Compound; System; Theory; Remark; Result
amorphous In-Ga-Zn oxide (In:Ga:Zn = 1:1:2); "O atom (bonded to 3 Zn; to 4 Zn without the defect; 3.51 Å from the defect) at an O vacancy holding two H (charge 0; as two H on metals; the missing O was bonded to 3 In and 1 Zn; nearest metals In at 2.1 Å, Zn at 2.3 Å, In at 2.5 Å, In at 2.6 Å and Zn at 3.4 Å)"; r2SCAN meta-GGA; "not checked against measurements; a learned potential made the glass; includes a lasting rearrangement of the glass; with the core hole its sign may differ"; "O 1s BE shift (initial state only) vs. mean O BE of the defect-free film -0.23 eV; O 1s binding energy shift in the initial-state approximation, relative to the same atom without the defect -0.19 eV"
α-quartz O2Si; native O interstitial neighboring a Sn-on-Si substitution (O_i–Sn_Si), charge +2, spin 1, about C1 symmetry, nucleus: O with 1 Si at 1.62 Å and 1 Sn at 1.94 Å, 2.61 Å from the atom with the most spin; PBEsol on HSE06 geometries; -; "isotropic part of the ¹⁷O hyperfine tensor -3.25 MHz; electron–nuclear dipolar coupling constant T for ¹⁷O (A∥ = A_iso + 2T) -3.89 MHz; nuclear quadrupole coupling constant of ¹⁷O -5.52 MHz; site spin magnetisation (Voronoi-cell integration) 0.046 electrons"
Al–F bond cleavage in Al(CH3CH(CH2)CH3)F2* yielding Al(CH3CH(CH2)CH3)F* and F* on the Al/Ni termination of NiAl(110); -; harmonic transition-state theory on r2SCAN+rVV10//rev-vdW-DF2; "the same calculation in rev-vdW-DF2 missed its lab check on barriers; no saddle was found on the path"; "log10 k_fwd (s⁻¹) at 200 °C 5.2; log10 k_fwd (s⁻¹) at 300 °C 6.8; log10 k_fwd (s⁻¹) at 400 °C 8.0; log10(k_rev/s⁻¹) at 300 °C, per site at unit coverages 13.1; log10 of the reactive sticking probability at 300 °C 0.0"
MoF6(a) → MoF5(a) + F(a) on the Mo(110) surface with a preadsorbed hydrogen density of 5.3 atoms/nm²; 1.12 nm² cell; rev-vdW-DF2; "this method missed its lab check on clean surfaces' barriers; DFT didn't follow the whole path; the saddle is mainly another motion than the bond's breaking; further bonds break past the saddle"; E_a from the adsorbed reactant 0.37 eV
dissociation step *CFC(O)CCO → *CFCO + *CCO on the (111) facet of Cu; -; harmonic transition-state theory on optB88-vdW//rev-vdW-DF2; the same calculation in rev-vdW-DF2 missed its lab check on barriers; "log10 k_fwd (s⁻¹) at 200 °C 7.3; log10 k_fwd (s⁻¹) at 300 °C 8.3; log10 k_fwd (s⁻¹) at 400 °C 9.1; log10(k_rev/s⁻¹) at 300 °C, per site at unit coverages 9.0"
bare amorphous InGaZnO4; "surface O atom (bonded to 2 Ga; 0.4 Å below the surface's top heavy atom)"; PBEsol ΔSCF on r2SCAN+rVV10 geometries; "its lab check passed, but had no case like this; one small patch, and a learned potential made the glass"; "O 1s photoelectron peak position on a vacuum-referenced binding-energy scale calibrated with one experimental line 535.82 eV; O 1s CLS relative to the substrate component -0.27 eV"
OH-terminated amorphous TiO2 (4.1 OH nm⁻²); reaction O-H* + HfCp(OMe)3 → O-Hf(OMe)3* + CpH (HfCp(OMe)3 = (cyclopentadienyl)trimethoxohafnium), 1.46 nm² cell; r2SCAN+rVV10; one patch of a glass that a learned potential made; "net Bader charge of the reacting O atom at the TS -1.19 e; net Bader charge of the reacting H atom at the TS 0.42 e; net Bader charge of the reacting Hf atom at the TS 2.66 e"
TiN(111), with a full layer of O in the places of the next N, and H on one O in three; "C atom (in C5H14AlO; bonded to 3 H and Al; one of 2 alike) of reacted AlMe2(OiPr) (turned into C5H14AlO (with H from the slab, on O)), coverage 1.08 per nm²"; RPBE ΔSCF on r2SCAN+rVV10 geometries; "its lab check passed, but had no case like this; an idealized termination; other products may be lower; the hole is probably overscreened in this small cell"; BE(C 1s) relative to the Fermi edge with single-line experimental calibration 284.49 eV